First-principles data

formula, system, method, remark, result
amorphous SiO2 with 4.1 OH per nm², "etch step (*O)3Si(OH) + H2O(g) → (*O)2Si(OH)2 + *OH (H2O breaking the Si-O back bond), at a site where one Si atom starts bonded to O at 1.60, O at 1.63, O at 1.64, O at 1.64 Å, 1.45 nm² cell", r²SCAN+rVV10, "one patch of a glass that a learned potential made; one site of one small amorphous model; the surface is metastable, as it has a lower form", Bader charge of the reacting Si atom at the transition state 3.32 e; Bader charge of the reacting H atom at the transition state 0.65 e
amorphous Si3N4 with surface densities of 4.3 NH2 and 4.3 NH per nm², "reaction Mo(CO)6 → MoC6O6(NH2)* (in which the surface's Si-N bond parts, with what it took from the surface in brackets) at a full inhibitor layer of methanesulfonic acid (bound by MeSO3H + NH2* → CH3SO3* + NH3; 3.4 per nm²), less one molecule per cell,, slab cell with a surface area of 1.16 nm²", r²SCAN+rVV10, one patch of a glass that a learned potential made; the slab has a lower form, Bader charge of the reacting Si atom at the transition state 3.19 e; Bader charge of the reacting N atom at the transition state -1.70 e; Bader charge of the reacting C atom at the transition state 0.95 e; Bader charge of the reacting O atom at the transition state -1.34 e